crystal	space group	system	method	result
Ta2FeOsAl2(2 0 -1)	C2/m	-	DFT-r2SCAN	surface energy per unit area 2.59 J/m²
Cs2Ca4SiAs2	P-3m1	(0001) surface	DFT-r2SCAN	IP 0.93 eV
Cs2ZrO3	Cmcm	-	the study of doping limits (r²SCAN, against HSE06's band edges)	n-type doping limit below the conduction band minimum 0.81 eV
BaSr2(AsO4)2	R-3m	-	DFT-r2SCAN	bulk elastic modulus 87 GPa